Computed values

RuB (ruthenium monoboride) (P63/mmc), (10-10) surface plane, d_slab = 4.9 Å by HSE06 => work function 5.3 eV
(100)-oriented ordered SnS0.2Se0.8 surface (C2/m), d_slab = 18.1 Å by PBEsol (remark: doubtful: the cells may differ in a second way, such as a distortion that only some of them made, so their differences needn't come from the stated change) => calculated band gap 0.0 eV
Rh2ZnGe (Fm-3m), (110) surface, 10.6 Å film by HSE06 => work function 4.8 eV
In3Cs (F222), Pb-on-In substitution (Pb_In) (6-fold site), site fraction 1/18 by r2SCAN+rVV10 => substitution energy 0.5 eV
Ti6Si3N2 (C2/m) by r2SCAN => density of states within about 0.4 eV of the Fermi level 0.579 states/eV per atom
GaTi2 (I4/mmm), Sn-on-Ga substitution (Sn_Ga), site fraction 1/9 by r2SCAN => lattice constant a 3.231 Å, lattice constant c 9.427 Å, mean distance from the doped site to its 8 nearest neighbours 2.811 Å, change in volume per atom 1.455 %
In15GeN12As4 (Fmm2) by TM => density of states within about 0.4 eV of the Fermi level 0.087 states/eV per atom
Rh5NiAl4 (P4/mmm), (110) surface, 4.2 Å film by HSE06 => work function 4.7 eV